hybrid DFT (HSE06) gives the complex formed by Ge incorporated on the Al sublattice and Ga incorporated on the Al sublattice in wurtzite AlN (space group P6_3mc) (charge 0, spin 1/2, about Cs symmetry, nucleus: Al with 4 N at 1.89 to 1.91 Å, 2.93 Å from the atom with the most spin, mean of 2 alike) (remark: this charge is never the stable one) a ²⁷Al nuclear quadrupole coupling constant (NQCC) of -1.74 MHz, a η_EFG of 0.28, an atomic spin population (Voronoi partitioning) of 0.031 electrons, a s-projected spin magnetization within the atom's PAW sphere of -0.001 electrons and an integrated d spin density inside the atomic PAW sphere of 0.003 electrons.